According to the Wannier-Mott model (on r²SCAN's masses and permittivity), beta-GaSe has a Wannier-Mott exciton radius of 22.4 angstrom and an Eb (Wannier-Mott) of 0.056 eV.
At the the Wannier-Mott model (on r²SCAN's masses and permittivity) level, 2H-MoS₂ in P6₃/mmc shows a Wannier-Mott exciton radius of 11.6 angstrom and an Eb (Wannier-Mott) of 0.059 eV.
At the the Wannier-Mott model (on r²SCAN's masses and permittivity) level, defect chalcopyrite HgIn₂Te₄ in I4̄ shows a Wannier-Mott exciton radius of 72.0 angstrom and an Eb (Wannier-Mott) of 0.011 eV.
According to the Wannier-Mott model (on r²SCAN's masses and permittivity), monoclinic InAlS₃ (indium aluminum sulfide) in P2₁ has a Wannier-Mott exciton radius of 11.9 angstrom and an Eb (Wannier-Mott) of 0.116 eV.
According to the Wannier-Mott model (on r²SCAN's masses and permittivity), Sr2Mg7As6 in P-3m1 has a Wannier-Mott exciton radius of 41.9 angstrom and an Eb (Wannier-Mott) of 0.022 eV.
At the the Wannier-Mott model (on r²SCAN's masses and permittivity) level, monoclinic Zn₂P₂S₆ in C2/m shows a Wannier-Mott exciton radius of 8.8 angstrom and an Eb (Wannier-Mott) of 0.136 eV.
At the the Wannier-Mott model (on r²SCAN's masses and permittivity) level, trigonal ThSnI₆ (thorium tin iodide) in P3̄1c shows a Wannier-Mott exciton radius of 9.0 angstrom and an Eb (Wannier-Mott) of 0.142 eV.
At the the Wannier-Mott model (on r²SCAN's masses and permittivity) level, γ-InSe in R3m shows a Wannier-Mott exciton radius of 57.7 angstrom and an Eb (Wannier-Mott) of 0.016 eV.
According to the Wannier-Mott model (on r²SCAN's masses and permittivity), orthorhombic SbSBr in Pnma has a Wannier-Mott exciton radius of 9.9 angstrom and an Eb (Wannier-Mott) of 0.099 eV.
At the the Wannier-Mott model (on r²SCAN's masses and permittivity) level, orthorhombic Ca₃SiH₂ in Cmcm shows a Wannier-Mott exciton radius of 28.8 angstrom and an Eb (Wannier-Mott) of 0.024 eV.
At the the Wannier-Mott model (on r²SCAN's masses and permittivity) level, monoclinic RbCu₃Te₂ (rubidium copper telluride) in C2/m shows a Wannier-Mott exciton radius of 35.4 angstrom and an Eb (Wannier-Mott) of 0.025 eV.
At the the Wannier-Mott model (on r²SCAN's masses and permittivity) level, orthorhombic Sr₂MgAs₂ (strontium magnesium arsenide) in Cmc2₁ shows a Wannier-Mott exciton radius of 26.2 angstrom and an Eb (Wannier-Mott) of 0.037 eV.
According to the Wannier-Mott model (on r²SCAN's masses and permittivity), Cu6WSiSe8 in F-43m has a Wannier-Mott exciton radius of 28.1 angstrom and an Eb (Wannier-Mott) of 0.033 eV.
At the the Wannier-Mott model (on r²SCAN's masses and permittivity) level, triclinic LiMoS₂ (lithium molybdenum sulfide) in P1̄ shows a Wannier-Mott exciton radius of 8.5 angstrom and an Eb (Wannier-Mott) of 0.077 eV.
According to the Wannier-Mott model (on r²SCAN's masses and permittivity), monoclinic Ga₂Se₅ (gallium selenide) in P2₁ has a Wannier-Mott exciton radius of 9.9 angstrom and an Eb (Wannier-Mott) of 0.112 eV.
According to the Wannier-Mott model (on r²SCAN's masses and permittivity), tetragonal Zn₄SbTe₂Br in I4̄ has a Wannier-Mott exciton radius of 40.9 angstrom and an Eb (Wannier-Mott) of 0.023 eV.